Ga₅P₃As₂ [I-4m2], cell parameters taken from In₅P₃As₂ by PBE0 => computed smallest direct gap 0.490 eV; vs experiment: GaP0.6As0.4 (alloy, F-43m): smallest direct gap 2.16 eV (polycrystal, 1e+17 carriers per cm³, 300 K, electroreflectance)
CdMgZn3S2Te3 [Cm] by PBEsol => volume 26 Å³/atom
GeSb2Te4 [R3m], +3% uniaxial strain along [11-20] by rVV10 => computed band gap 0.2 eV
Y₂Ag [I4/mcm] by r2SCAN => density of states within about 0.2 eV of the Fermi level 1.728 states/eV per atom, Drude plasma energy (mean over directions) 2.683 eV, Drude plasma energy (in the basal plane) 2.459 eV, Drude plasma energy (along c) 3.082 eV, resistivity times mean free path, ρλ (mean over directions) 13.49 10⁻¹⁶ Ω m², resistivity times mean free path, ρλ (in the basal plane) 15.79 10⁻¹⁶ Ω m²
HfZr₅N₆ [P-6m2] by PBEsol => volume 12 Å³/atom
YZnNiPb₂ [I-4m2] by HSE06 => computed band gap 0.0 eV
Li₂Sr₂PAs [P-6m2], cell parameters taken from Li₂Ba₂PAs by HSE06 => computed smallest direct gap 1.437 eV
Fr₂NbSeCl₅ [I4mm], +3% uniaxial deformation along [001] by r2SCAN => static permittivity 6